Formula  Space group  Functional  D(E_F) [per eV per atom]
Zr6CrAl2  P-62m  r2SCAN meta-GGA  0.84
NiPt4Cu4  I4/mmm  r2SCAN meta-GGA  0.71